Computed values

compound & symmetry & method & calculated largest spacing between adjacent energy levels near the Fermi level [eV] & calculated E$_{gap}$ (HOMO-LUMO) [eV] & measured \\
\hline
Ba$_2$TlNbO$_6$ & No. 87 & optB88-vdW & 1.842 & 1.842 & - \\
Pb$_7$Bi$_4$Se$_{13}$ & No. 2 & DFT-r2SCAN & 0.877 & 0.877 & Pb7Bi4Se13 (monoclinic, C2/m): band gap = 0.29 eV \\